Computed values

When BaLaZr₂O₅ (space group P4/mmm) is calculated with WC, the D(E) averaged from about 0.2 eV below to about 0.2 eV above EF is 0.252 states/eV per atom.

We ran r²SCAN on Hf4C3O (space group Cmmm) and found that its D(E) averaged from about 0.2 eV below to about 0.2 eV above EF is 0.207 states/eV per atom.

When Cd₂ScGe (space group P4/mmm) (lattice fixed to that of Mg₂ScGe) is calculated with LDA, the D(E) averaged from about 0.2 eV below to about 0.2 eV above EF is 0.338 states/eV per atom.

We ran PBEsol on Sc2SbS (space group R-3m) and found that its D(E) averaged from about 0.2 eV below to about 0.2 eV above EF is 0.477 states/eV per atom, its mean Fermi velocity ⟨vF⟩ is 4.701 10⁵ m/s, its polycrystalline shear modulus in the Voigt-Reuss-Hill approximation is 50.54 GPa, its Young's modulus E in the Hill approximation is 127.2 GPa, its elastic constant C11 is 142.6 GPa and its elastic constant C12 is 43.94 GPa.

When Ta₅Ni₂ (space group I4/mmm) is calculated with PBEsol, the D(E) averaged from about 0.2 eV below to about 0.2 eV above EF is 0.916 states/eV per atom, the polycrystalline shear modulus in the Voigt-Reuss-Hill approximation is 70.85 GPa, the Young's modulus E in the Hill approximation is 191.6 GPa, the elastic constant C11 is 284.8 GPa, the elastic constant C12 is 189.4 GPa and the elastic constant C13 is 175.4 GPa.

When In₈SnPb (space group C2/m) (-2.4% equibiaxial strain in (010)) is calculated with r²SCAN, the D(E) averaged from about 0.2 eV below to about 0.2 eV above EF is 0.430 states/eV per atom.

We ran LDA on IrCu3Ag2 (space group P-3m1) and found that its D(E) averaged from about 0.2 eV below to about 0.2 eV above EF is 0.516 states/eV per atom.

When Pt₂NiZn (space group Cmmm) is calculated with HSE06, the D(E) averaged from about 0.2 eV below to about 0.2 eV above EF is 0.666 states/eV per atom, the mean Fermi velocity ⟨vF⟩ is 4.403 10⁵ m/s, the polycrystalline shear modulus in the Voigt-Reuss-Hill approximation is 75.16 GPa, the Young's modulus E in the Hill approximation is 201.9 GPa, the Poisson's ratio (Voigt–Reuss–Hill average) is 0.343 and the polycrystalline longitudinal elastic wave velocity vl is 4.466 km/s.

When HfTiSi (space group P6̄2m) is calculated with LDA, the D(E) averaged from about 0.2 eV below to about 0.2 eV above EF is 0.547 states/eV per atom.

When ScRhCu2 (space group P4/mmm) is calculated with MS-B86bl, the D(E) averaged from about 0.2 eV below to about 0.2 eV above EF is 0.187 states/eV per atom and the mean Fermi velocity ⟨vF⟩ is 5.466 10⁵ m/s.

When W5GeSi4 (space group P4/mmm) is calculated with PBEsol (remark: doubtful), the D(E) averaged from about 0.2 eV below to about 0.2 eV above EF is 0.901 states/eV per atom.

When epsilon-Ti₂N is calculated with HSE06, the D(E) averaged from about 0.2 eV below to about 0.2 eV above EF is 0.349 states/eV per atom.

We ran r²SCAN on MoNi2 (space group Immm) (on the lattice of MoPt2) and found that its D(E) averaged from about 0.2 eV below to about 0.2 eV above EF is 0.913 states/eV per atom and its mean Fermi velocity ⟨vF⟩ is 3.226 10⁵ m/s.

When WMn₂Pt (space group P4/mmm) (-0.8% strain applied along the [110] axis) is calculated with PBEsol, the D(E) averaged from about 0.2 eV below to about 0.2 eV above EF is 0.770 states/eV per atom, the mean Fermi velocity ⟨vF⟩ is 3.850 10⁵ m/s, the spin polarisation near the Fermi level is -31.24 %, the highest spin moment of any atom is 1.120 μB, the E(ε) − E(0) is 1.102 meV per atom and the stress along the uniaxial loading direction (positive for tension) is -3.443 GPa.

When Ba₂AgCuAs₂ (space group P6̄m2) is calculated with PBEsol, the D(E) averaged from about 0.2 eV below to about 0.2 eV above EF is 0.083 states/eV per atom, the polycrystalline shear modulus in the Voigt-Reuss-Hill approximation is 33.18 GPa, the Young's modulus E in the Hill approximation is 83.04 GPa, the elastic constant C11 is 114.2 GPa, the elastic constant C12 is 38.60 GPa and the elastic constant C13 is 33.21 GPa.

When Pd2Mg3 (space group P-3m1) is calculated with HSE06, the D(E) averaged from about 0.2 eV below to about 0.2 eV above EF is 0.321 states/eV per atom.